{"compound": "Ge2Sb4STe7", "space_group": "Pm", "system": "sheet, 1 layer", "method": "GGA-PBEsol", "remark": "doubtful", "ionization potential [eV]": 5.38}
{"compound": "TiHf2NbO8", "space_group": "Cmm2", "system": "neutral Nb-on-Hf antisite (site 1 of 2), 24-atom cell", "method": "OFR2", "electronic DOS in a window of about ±0.4 eV centered on the Fermi energy [states/eV per atom]": 0.313, "spin polarization around the Fermi energy [%]": 33.04, "cell spin magnetic moment [μ_B]": 0.997, "highest spin moment of any atom [μ_B]": 0.409}
{"compound": "ScTiCu4Al2", "space_group": "P4/mmm", "system": "neutral V_Sc center, 32-site supercell, all Δμ = 0 relative to the elemental phases", "method": "rev-vdW-DF2", "remark": "doubtful: it includes the strain energy of another functional's geometry", "formation energy [eV]": 2.63}
{"compound": "Mg2Zr2Ti", "space_group": "I4/mmm", "method": "r2SCAN+D3(BJ)-ATM", "ΔEf [eV per atom]": -0.02}
{"compound": "MgRhCuSn", "space_group": "F-43m", "method": "GGA-PBEsol", "wavenumber of the lowest-lying optical phonon at the Brillouin zone centre (negative if imaginary) [1/cm]": 104.4}
{"compound": "Zr3S", "space_group": "Cmcm", "system": "P_S center, 1/6 substitution", "method": "MS-PBEl", "electronic DOS in a window of about ±0.4 eV centered on the Fermi energy [states/eV per atom]": 0.697}
{"compound": "Cs3AuGe4", "space_group": "Pmmn", "system": "(100) slab, d_slab = 10.7 Å", "method": "r2SCAN+D3(BJ)-ATM", "CBM depth below vacuum [eV]": 2.17}
{"compound": "ScRhAu2", "space_group": "I-4m2", "system": "(100) surface, 6.1 Å film", "method": "HSE06 hybrid DFT", "remark": "doubtful: it includes the strain energy of another functional's geometry", "E_surf [J m⁻²]": 1.61}
{"compound": "TiAg", "system": "(101)-oriented film, thickness ≈ 14 Å, Au substituted for the outermost Ag", "method": "DFT-LDA", "electronic DOS in a window of about ±0.2 eV centered on the Fermi energy [states/eV per atom]": 0.782}
{"compound": "ordered Hf0.5Zr0.5S1.75Se0.25", "space_group": "Cm", "system": "two-dimensional structure, number of layers: 1", "method": "HSE06+D3(BJ)", "remark": "doubtful: it includes the strain energy of another functional's geometry", "ΔEf [eV per atom]": -1.67}
{"compound": "BaNiO3", "space_group": "P6_3mc", "system": "Rh_Ni center, 1/6 substitution", "method": "GGA-PBEsol", "cell length a [angstrom]": 5.597, "cell length c [angstrom]": 4.842, "average distance from the impurity site to the 6 nearest atoms [angstrom]": 1.984, "change in average atomic volume [%]": 1.407}
{"compound": "CaPtGa", "space_group": "P-6m2", "system": "neutral Ga_Ca center, 36 atoms/cell", "method": "r2SCAN meta-GGA", "electronic DOS in a window of about ±0.4 eV centered on the Fermi energy [states/eV per atom]": 0.505}